crystal	space group	case	theory	calculated band gap [eV]
Si3C	P-4m2	-	vdW-DF3-opt2	0.00
Mg2SnO4	P-3m1	-	r2SCAN	2.71
Na2LaBiTeS3	Pm	-	evGW@r2SCAN	3.11
Cu2CrS4	I-42m	under an applied pressure of 8 GPa	HISS	1.33
Ge2STe3	Cm	-	HISS	0.88
LuScTe2BrCl	Pmm2	(001)-plane biaxial strain: -3%	r2SCAN+D3(BJ)	0.55
ordered Ge0.625Si0.375	R3m	[11-20] axis strained by +2.4%, remaining dimensions unchanged	HSE06	0.93
chalcopyrite BeSnAs2	I-42d	-	PBEsol	0.59
Ca2Au	Cmce	uniaxially strained by +1% along [100]	HSE06	0.00
MgZn4SSe4	I-4m2	with the lattice vectors of CdZn4SSe4	r2SCAN+rVV10	2.14
TaS	Cm	-	HSE06	0.00
InAl2GaO6	Cm	-	PBEsol	2.58